Calculated properties

PBEsol predicts that tetragonal Mg₄MnPd₅ in P4/mmm (remark: not the ground state) has a minimum optical phonon frequency ω_min at the Γ point (imaginary modes negative) of 56.75 cm^-1. r2SCAN predicts that Ru2GeSi in P21 (+1.2% biaxial strain in the (010) plane) has a mean atomic volume of 14 A^3/atom. In experiments on Bi2O3 (P-421c), the band gap is 2.58 eV (β, tetragonal). HSE06 gives beta-bismuth sesquioxide a computed min. direct gap of 2.634 eV. rSCAN predicts that Fe3CoN4 in P-43m has a mean atomic volume of 9 A^3/atom.